| Crystal | System | Method | Remark | Result |
|---|---|---|---|---|
| gas-phase reaction Zn(SiH3)Cl → ZnCl + SiH3 | - | ωB97M-V//PBE0-D3(BJ) | - | bond-breaking enthalpy at 298 K 304.6 kJ mol⁻¹; free energy change ΔG for the reaction at 298 K, 1 bar 259 kJ mol⁻¹; free energy change ΔG for the reaction at 500 K, 1 bar 227 kJ mol⁻¹; free energy change ΔG for the reaction at 700 K, 1 bar 196 kJ mol⁻¹ |
| the gas-phase ion-pair formation e⁻ + Zn(CH2SiMe3)Cl → Zn(CH2SiMe3)⁺ + Cl⁻ + e⁻ | - | r2SCAN-D4//ωB97X-D3(BJ) | not checked against measurements | thermochemical threshold at 0 K 8.03 eV |
| pristine W(110) against a methylated amorphous SiO₂ model of SiOCH bearing 2.8 Si-CH₃ and 1.4 OH groups per nm² | initial uptake of bis(ethylcyclopentadienyl)ruthenium after the inhibitor butanal (100 Pa; a layer with a one-molecule gap in each cell wherever it stays), precursor pressure of 10 Pa | transition-state theory on rev-vdW-DF2//r2SCAN+rVV10 (no better than guessing on published processes) | this method missed its lab check on sticking probabilities; first steps on ideal surfaces, not a film's selectivity; one patch of a glass that a learned potential made; the slab may have a lower form; this approach missed its lab check on selectivity; uptake on SiOCH may be too high; uptake on W(110) may be too high | decadic logarithm of the uptake rate ratio r(W(110))/r(SiOCH) at 250 °C 14.8; decadic logarithm of the uptake rate ratio r(W(110))/r(SiOCH) at 350 °C 11.7 |
| Si adatom on Ir(111) | - | r2SCAN+rVV10//rev-vdW-DF2 | the same calculation in rev-vdW-DF2 missed its lab check | energy of formation from SiH₄(g) and H₂(g) -1.70 eV |
| a free-standing (110) film of 16 cation layers cut from monoclinic (P21/c) HfO2 | bare | r2SCAN+rVV10 | not checked against measurements | average bond length of 2-fold coordinated surface O 1.98 angstrom; ⟨q_Bader⟩ of surface O_2c -1.25 e; average bond length of 3-fold coordinated surface O 2.10 angstrom; ⟨q_Bader⟩ of surface O_3c -1.31 e |
| a regular Zn-O bond near the interface of amorphous Al2O3 on amorphous In3GaZn2O8 | 0.6 Å into the amorphous In3GaZn2O8 from interface 2, total charge 0, reaction: Zn-O + H2 → Zn-H + H-O | HISS | one path at one site in one model; may include a change elsewhere in the stack; the reactants have a lower arrangement; not checked against measurements | Ea,fwd 0.17 eV; reaction energy -0.99 eV |
| amorphous SiO2 with 4.1 OH per nm² | reaction C2H3O2* + H* → AcOH at a full inhibitor layer of acetic acid (bound by AcOH + OH* → C2H3O2* + H2O; 3.4 per nm²), 1.45 nm² cell | optB88-vdW//r2SCAN+rVV10 | r2SCAN+rVV10 missed its lab check on layers' densities and losses; one patch of a glass that a learned potential made; the slab has a lower form | energy barrier to reaction 1.38 eV; reaction energy to the adsorbed products 0.78 eV; energy of reaction to the separated products 1.64 eV; byproduct desorption energy, E_des 0.86 eV |
| OH-terminated amorphous InGaZnO₄ (6.9 OH nm⁻²) | O atom (in HOZn; bonded to H and Zn, and to Zn of the surface) of the adsorbed product of the step O-ZnEt* + H2O → O-Zn(OH)* + C2H6 (earlier: ZnEt2 binds at O-H and loses Et as C2H6), 0.86 nm⁻² coverage | r2SCAN ΔSCF on r2SCAN+rVV10 geometries | its lab check passed, but had no case like this; one small patch, and a learned potential made the glass; the surface is metastable, as it has a lower form; the product may have lower forms | O 1s core-electron binding energy (CEBE) from the adsorbate-free substrate's vacuum level on a scale anchored to one measured line 536.72 eV; ΔEB(O 1s) relative to the substrate line 2.17 eV; initial-state term of ΔEB(O 1s) relative to the substrate line 0.67 eV; final-state (screening) contribution to the O 1s binding energy shift from the substrate line 1.50 eV |
| gaseous RuCl3(NH2) | name: amidotrichlororuthenium | ωB97M-V//ωB97X-D3(BJ) | - | energy change of the cation on relaxation from the neutral geometry -0.15 eV |
| Al(CH₃)₃Br(ads) + TiBr₃(ads) → Al(CH₃)₂Br(ads) + Ti(CH₃)Br₃(ads) on Al-terminated γ-TiAl(110) | - | optB88-vdW//rev-vdW-DF2 | the same calculation in rev-vdW-DF2 missed its lab check; the barrier may be too low, as DFT didn't follow the whole path; only an estimate, as no saddle converged | energy barrier measured from the isolated adsorbed reactants 0.04 eV |
| hydroxylated (0001) surface of α-Al₂O₃ with a bridging OH density of 15.3 nm⁻² | Hf atom (in Cl2HHfO; bonded to O and 2 Cl, and to 3 O of the surface) of the adsorbed product of the step O-HfCl3* + H2O → O-HfCl2(OH)* + HCl (earlier: HfCl4 binds at O-H and loses Cl as HCl), 0.73 nm⁻² coverage | HSE06 ΔSCF on r2SCAN+rVV10 geometries | its lab check passed, but had no case like this; its calibration, in a metal, may not carry over; the product may have lower forms; less sure for a transition metal in a compound | Hf 4f7/2 core-electron binding energy (CEBE) from the adsorbate-free substrate's vacuum level on a scale anchored to one measured line 20.88 eV |
| amorphous In-Ga-Zn-O (In:Ga:Zn = 2:1:3) | O atom (bonded to 1 Ga and 3 Zn; 3.13 Å from the defect) at interstitial H (charge -1; as a hydroxyl; nearest metals Ga at 2.4 Å, Zn at 2.5 Å, Zn at 2.5 Å, In at 2.5 Å and Zn at 2.6 Å) | r2SCAN meta-GGA | such values missed their lab check; a learned potential made the glass; it may ionize in a larger cell; metals trap two of the electrons, and in HSE06 such forms are almost never as stable as charge +1; includes a lasting rearrangement of the glass | ¹⁷O quadrupolar coupling constant C_Q -1.83 MHz; EFG asymmetry parameter η 0.32 |
| tetragonal polymorph of HfO₂ (P42/nmc) with 3.12% of its cation sites taken by Sc and 3.12% by Ta | zero pressure, one Hf₃₀ScTaO₆₄ SQS | r2SCAN+rVV10 | this method missed its lab check; the cell is held, and may deform if free; linear only in small fields; functionals disagree widely | average clamped static dielectric constant 86.1; lowest principal static dielectric constant at constant strain 17.5; middle principal static relative permittivity at fixed strain 107.3; largest principal static εr at constant strain 133.6 |
| beta-gallium oxide | Zr substituting for Ga (ZrGa), Ga_oct site, charge state +1, n_def = 1 × 10²⁰ cm⁻³, scattering by free carriers not included, isotropic average | r2SCAN + T-matrix and Boltzmann transport | this method missed its lab check on dopants that give free carriers; the defect's scattering is probably a little low | κph at 300 K for a 20 nm phonon-boundary scattering length 5.56 W/mK; κph at 300 K for a 100 nm phonon-boundary scattering length 8.78 W/mK; κph at 300 K for a 1000 nm phonon-boundary scattering length 13.1 W/mK |
| the gas-phase reaction SiHMe(OEt)2 + NH3 → SiMe(NH2)(OEt)2 + H2 | - | transition-state theory on PBE0-D3(BJ) | not checked against measurements; the barrier from the reactants' complex may be much higher | log10(k_obs/s⁻¹) under pseudo-first-order conditions, 100 Pa co-reactant, 200 °C -13.3; log10(k_obs/s⁻¹) under pseudo-first-order conditions, 100 Pa co-reactant, 300 °C -10.6; log10(k_obs/s⁻¹) under pseudo-first-order conditions, 100 Pa co-reactant, 400 °C -8.7 |
| one Cu adatom on Cu(100) with substitutional Pt at x = 0.25 in the first atomic layer | - | r2SCAN+rVV10 | not checked against measurements; the added element's arrangement is assumed | Ed (hopping, easiest direction) 0.606 eV; Ea for exchange with a surface atom 1.022 eV |
| isolated Mo⁰–Tl⁰ atom pair | lowest-energy state found, with respect to the isolated atoms | scalar-relativistic CCSD(T) | not checked against measurements; lacks spin-orbit coupling, which matters here | E_int at R = 1.1 Å 184.0 eV; E_int at R = 1.2 Å 122.1 eV; E_int at R = 1.3 Å 82.49 eV; E_int at R = 1.4 Å 56.31 eV; E_int at R = 1.5 Å 38.22 eV; E_int at R = 1.6 Å 25.61 eV |
| reaction Ru(cod)(CO)3* + O* → Ru(CO)3* + cyclo[CH(O)CH2CH2CHCHCH2CH2CH]* on Ru(0001) | cod: 1,5-cyclooctadiene | harmonic transition-state theory on RPBE//rev-vdW-DF2 | a ligand is bound by another atom than usual; the barrier may be too low, as DFT didn't follow the whole path; a much lower path may exist; only an estimate, as no saddle converged | log10 of the forward rate constant in site⁻¹ s⁻¹ at 200 °C and unit coverages -23.5; log10 of the forward rate constant in site⁻¹ s⁻¹ at 300 °C and unit coverages -16.9; log10 of the forward rate constant in site⁻¹ s⁻¹ at 400 °C and unit coverages -12.3 |
| amorphous InGaO_x (In/Ga = 1/1) | O atom (bonded to 4 In; to 3 In without the defect; 2.62 Å from the defect) at interstitial H (charge -1; as H on metal; nearest metals Ga at 1.7 Å, In at 2.0 Å, In at 2.7 Å, Ga at 3.0 Å and In at 3.6 Å) | HSE06 on r2SCAN geometries | such values missed their lab check; a learned potential made the glass; usually not the lowest form at this charge | ¹⁷O quadrupolar coupling constant C_Q -2.34 MHz |
| In₂O₃:Ge (Ia-3, 6.25% of In sites, [Ge] = 1.9×10²¹ cm⁻³) | periodic neutral impurity centers of point group -3, first coordination shell of 6 O, pristine r2SCAN lattice vectors, non-SOC calculation | HSE06 on r2SCAN geometries | not checked against measurements; another form is close in energy, and other methods may prefer it | height of the Fermi level above the conduction band bottom for rigid-band doping of the pure crystal to the same free-electron density 1.708 eV; Fermi-level density of states N(EF) for the same number of electrons in rigid host bands 2.3e+21 per eV per cm³ |
| gaseous SiCl3N(CH3)2 | 10 Pa in N₂ diluent (100 Pa) | unimolecular rate theory on PBE0-D3(BJ) | the same calculation in ωB97M-V missed its lab check on main-group rates | log k upper limit (base 10, k in s⁻¹) for total one-step unimolecular decomposition at 100 °C -29.9; log k upper limit (base 10, k in s⁻¹) for total one-step unimolecular decomposition at 200 °C -19.5; log k upper limit (base 10, k in s⁻¹) for total one-step unimolecular decomposition at 300 °C -12.7; log k upper limit (base 10, k in s⁻¹) for total one-step unimolecular decomposition at 400 °C -7.9; lower bound on the temperature at which the total one-step unimolecular decomposition rate reaches 0.01 s⁻¹ 585 °C |
| Mo (110), bare | Mo(C6H6)2 adsorbed on a full inhibitor layer of acetylacetone (enol) (bound by Hacac → C5H7O2* + ½ H2; 3.3 per nm²), 1.54 nm² supercell | transition-state theory on r2SCAN+rVV10 | not checked against measurements; a structure isn't fully relaxed; with estimated vibrations | Arrhenius desorption activation energy of the intact molecule at 250 °C 0.45 eV; log10 of the attempt frequency for molecular desorption in s⁻¹ at 250 °C 16.4; base-10 logarithm of the rate constant for desorption of the intact molecule in s⁻¹ at 150 °C 11.0; base-10 logarithm of the rate constant for desorption of the intact molecule in s⁻¹ at 250 °C 12.1; base-10 logarithm of the rate constant for desorption of the intact molecule in s⁻¹ at 350 °C 12.8 |
| the reaction NH2* → NH* + H* on Ni-terminated δ-Ni2Si(100) (axes b < a < c) | - | optB88-vdW//rev-vdW-DF2 | not checked against measurements | reaction energy at infinite separation of the adsorbed species 0.63 eV |
| Mg/Ti co-substituted wurtzite GaN with cation-site fractions of 8.33% Mg and 8.33% Ti | film orientation (0001), -2% biaxial strain, Ga₄₀Mg₄Ti₄N₄₈ simulation cell, one quasi-random structure | r2SCAN meta-GGA | not checked against measurements | static dielectric tensor component ε11 = ε22 at constant strain (3 ∥ c) 9.79; clamped static relative permittivity along the c axis 11.54 |
| Sc_Al–V_N complex at the 180° (101̄0) domain wall in wurtzite AlN | zigzag polarity-inversion boundary IDB*, defect charge +1, crystal coordinates (0.333, 0.667, 0) and (0.667, 0.333, 0) on the nonpolar parent's axes, one defect per 93 Å² of interface | r2SCAN+rVV10 | not checked against measurements; uncorrected for its images' field, which can attract the wall | E_bind (defect–wall, positive when attractive) 0.247 eV; absolute value of the defect energy difference between the two domains 0.000 eV |
| Si adatom on the Si-terminated (001) surface of MnP-type RhSi | lowest-energy termination, no surface reconstruction | r2SCAN + transition-state theory with r2SCAN vibrations | this method missed its lab check on pure metals' adatoms; its lowest form is Si vacancy plus 2 × Si adatom; a lower path may exist; a lower form of the defect may exist; this ideal face wouldn't be stable in equilibrium | log10 of the defect diffusion coefficient in cm²/s at 300 °C perpendicular to [010] -12.0 |
| vanadium on W's site in free-standing monolayer WSe2 (2H) under 4% biaxial tension | - | dielectric-dependent range-separated hybrid r2SCAN | - | most positive stable charge state 1 e; lower limit of the stable charge-state range -1 e |
| gas-phase reaction InH2(NEtMe) → InH + HNEtMe | - | ωB97M(2)//PBE0-D3(BJ) | not checked against measurements | enthalpy of activation at 298 K (one step) 199.1 kJ mol⁻¹ |
| interstitial hydrogen in amorphous indium gallium zinc oxide (In:Ga:Zn = 2:2:1) | N = 168 atoms, sample 2, EF − E_CBM = 0, with respect to ½H₂ | r2SCAN meta-GGA | a learned potential made the glass; not checked against measurements | minimum formation energy among the sites for charge +1 -1.41 eV; minimum E_form over sites (q = -1, non-hydride structures omitted at q = -1) 0.38 eV; formation energy E_f at the most favorable site for OH with two neighboring trapped electrons at charge -1 0.16 eV |
| scission of surface-bound CHCCHCHCCHO into surface-bound CHCCHCHC and HCO on W(110) | - | harmonic transition-state theory on r2SCAN+rVV10//rev-vdW-DF2 | the same calculation in rev-vdW-DF2 missed its lab check on barriers | decadic logarithm of the forward rate coefficient in s⁻¹ at 200 °C 4.6; decadic logarithm of the forward rate coefficient in s⁻¹ at 300 °C 6.1; decadic logarithm of the forward rate coefficient in s⁻¹ at 400 °C 7.2; base-10 logarithm of the per-site reverse rate constant in s⁻¹ at 300 °C and unit coverages 0.4 |
| gaseous trihydrido(trimethylamine)aluminium (AlH3(NMe3)) | C atom (bonded to 3 H and N; one of 3 alike), isolated molecule | PBEsol ΔSCF on r2SCAN+rVV10 geometries | its lab check passed, but lacked some of these elements | C 1s BE (vs. E_vac, one-point calibration to experiment) 292.10 eV; carbon 1s core-electron binding energy shift (ΔCEBE) from C bonded to 4 H in gaseous CH₄ 1.26 eV |
| amorphous Si2N2O | reaction Si-N + NH3 → Si-NH2 + H-N of one molecule with one Si-N bond, at one 1.72 Å bond picked as typical, with the attacked Si bonded to 4 N, and the leaving N to 3 Si at angles of 118° and 128° to the bond | PBE0-D3(BJ) on r2SCAN+rVV10 geometries | not checked against measurements; a learned potential made the glass | encounter complex energy relative to the infinitely separated molecule and glass 0.58 eV |